First-principles data

1. gas-phase reaction Sn(NH2)4⁻ → Sn(NH2)3 + NH2⁻: ωB97M-V//ωB97X-D3(BJ) (remark: not checked against measurements) 0 K dissociation energy 2.49 eV
2. gas-phase reaction WO2H⁻ → W(O)H + O⁻: ωB97M-V//ωB97X-D3(BJ) (remark: not checked against measurements; a ground state's spin is unsure; spin-contaminated) 0 K dissociation energy 7.95 eV
3. gas-phase reaction SnCl(NH2)2⁻ → SnCl(NH2) + NH2⁻: ωB97M-V//ωB97X-D3(BJ) (remark: not checked against measurements) 0 K dissociation energy 3.29 eV
4. breakup of the free negative ion AsOCl3⁻ into AsOCl2⁻ and Cl fragments: ωB97M-V//ωB97X-D3(BJ) (remark: not checked against measurements) 0 K dissociation energy 1.40 eV
5. dissociation of Ru(CO)4(PH3)⁺ into Ru(CO)4 and PH3⁺ in the gas phase: ωB97M-V//ωB97X-D3(BJ) (remark: not checked against measurements) 0 K dissociation energy 4.14 eV
6. the gas-phase dissociation Cu(OMe)2⁻ → Cu(OMe)⁻ + OCH3: ωB97M-V//ωB97X-D3(BJ) (remark: not checked against measurements; the double hybrid and the other functionals disagree) 0 K dissociation energy 4.01 eV
7. gas-phase reaction SiF2(NiPr2)⁻ → SiF(NiPr2) + F⁻: ωB97M-V//ωB97X-D3(BJ) (remark: not checked against measurements) 0 K dissociation energy 2.88 eV
8. the gas-phase dissociation Si(nPr)Cl3⁺ → Si(nPr)Cl2 + Cl⁺: ωB97M-V//ωB97X-D3(BJ) (remark: not checked against measurements) 0 K dissociation energy 7.82 eV
9. gas-phase dissociation Ir(hfac)(cod)⁻ → Ir(hfac)⁻ + cod, cod: 1,5-cyclooctadiene, hfac: hexafluoroacetylacetonato: ωB97M-V//ωB97X-D3(BJ) (remark: not checked against measurements; spin-contaminated) 0 K dissociation energy 5.08 eV
10. gas-phase dissociation Se(tBu)Cl⁻ → SeCl⁻ + tBu: ωB97M-V//ωB97X-D3(BJ) (remark: not checked against measurements) 0 K dissociation energy 1.56 eV
11. gas-phase dissociation SiMe(NH2)2⁻ → SiMe(NH2) + NH2⁻: ωB97M-V//ωB97X-D3(BJ) (remark: not checked against measurements) 0 K dissociation energy 2.84 eV
12. the gas-phase dissociation Ru(OH)3⁺ → Ru(OH)2⁺ + OH: ωB97M-V//ωB97X-D3(BJ) (remark: not checked against measurements; a ground state's spin is unsure) 0 K dissociation energy 3.11 eV
13. gas-phase dissociation BMeI2⁻ → BI2⁻ + CH3: ωB97M-V//ωB97X-D3(BJ) (remark: not checked against measurements) 0 K dissociation energy 3.21 eV
14. gas-phase dissociation AsCl2(NHMe)⁻ → AsCl2 + NHMe⁻: ωB97M-V//ωB97X-D3(BJ) (remark: not checked against measurements) 0 K dissociation energy 3.80 eV
15. GaCl⁻ + NH2 dissociation channel of gas-phase GaCl(NH2)⁻: ωB97M-V//ωB97X-D3(BJ) (remark: not checked against measurements) 0 K dissociation energy 3.47 eV
16. the gas-phase dissociation Rh(SiH3)(CO)3⁻ → Rh(SiH3)(CO)2⁻ + CO: ωB97M-V//ωB97X-D3(BJ) (remark: not checked against measurements) 0 K dissociation energy 1.23 eV
17. the gas-phase dissociation TaMe2⁺ → TaMe + CH3⁺: ωB97M-V//ωB97X-D3(BJ) (remark: not checked against measurements) 0 K dissociation energy 6.13 eV
18. I loss from LaCl2I⁺ to give LaCl2⁺ in the gas phase: ωB97M-V//ωB97X-D3(BJ) (remark: not checked against measurements; includes a large, rough spin-orbit shift) 0 K dissociation energy 0.64 eV
19. dissociation of Zr(NH2)2⁺ into Zr(NH2) and NH2⁺ in the gas phase: ωB97M-V//ωB97X-D3(BJ) (remark: not checked against measurements; a ground state's spin is unsure) 0 K dissociation energy 9.37 eV
20. gas-phase dissociation ZrCpMe2⁺ → ZrMe2 + Cp⁺: ωB97M-V//ωB97X-D3(BJ) (remark: not checked against measurements; a ground state's spin is unsure) 0 K dissociation energy 7.01 eV
21. the gas-phase dissociation Ir(C2H4)(CO)⁺ → Ir(CO)⁺ + C2H4: ωB97M-V//ωB97X-D3(BJ) (remark: not checked against measurements) 0 K dissociation energy 2.32 eV
22. gas-phase dissociation Hf(EtCp)(NMe2)3⁺ → Hf(NMe2)3 + EtCp⁺: ωB97M-V//ωB97X-D3(BJ) (remark: not checked against measurements; a ground state's spin is unsure) 0 K dissociation energy 5.70 eV
23. the gas-phase dissociation SbH2(vinyl)⁺ (rearranged) → SbH2 + C2H3⁺: ωB97M-V//ωB97X-D3(BJ) (remark: not checked against measurements) 0 K dissociation energy 3.70 eV
24. gas-phase dissociation PtMe2(cod)⁺ → PtMe2⁺ + cod, cod: 1,5-cyclooctadiene: ωB97M-V//ωB97X-D3(BJ) (remark: not checked against measurements) 0 K dissociation energy 3.23 eV
25. gas-phase dissociation TiH(NHMe)3⁻ → Ti(NHMe)3 + H⁻: ωB97M-V//ωB97X-D3(BJ) (remark: not checked against measurements) 0 K dissociation energy 2.38 eV
26. dissociation of Sb(NH2)3⁺ into Sb(NH2)2 and NH2⁺ in the gas phase: ωB97M-V//ωB97X-D3(BJ) (remark: not checked against measurements) 0 K dissociation energy 5.84 eV
27. gas-phase dissociation SiMe3(Me-amd)⁺ → SiMe2(Me-amd) + CH3⁺, Me-amd: N,N'-dimethylacetamidinato: ωB97M-V//ωB97X-D3(BJ) (remark: not checked against measurements) 0 K dissociation energy 5.90 eV
28. the gas-phase dissociation WH2F4⁻ → WHF4⁻ + H: ωB97M-V//ωB97X-D3(BJ) (remark: not checked against measurements) 0 K dissociation energy 2.29 eV
29. splitting of gaseous YBr⁻ into a neutral yttrium atom and a singly charged bromine anion: ωB97M-V//ωB97X-D3(BJ) (remark: not checked against measurements; an atom's spin-orbit lowering may be too small) 0 K dissociation energy 1.82 eV
30. gas-phase dissociation NMe2⁻ → NMe + CH3⁻, parent molecule: dimethylaminyl radical: ωB97M-V//ωB97X-D3(BJ) (remark: not checked against measurements) 0 K dissociation energy 3.50 eV
31. gas-phase dissociation Mg(NMe2)2⁻ → Mg(NMe2)⁻ + NMe2: ωB97M-V//ωB97X-D3(BJ) (remark: not checked against measurements) 0 K dissociation energy 2.03 eV
32. gas-phase reaction TiH3Cl⁻ → TiH3 + Cl⁻: ωB97M-V//ωB97X-D3(BJ) (remark: not checked against measurements) 0 K dissociation energy 2.85 eV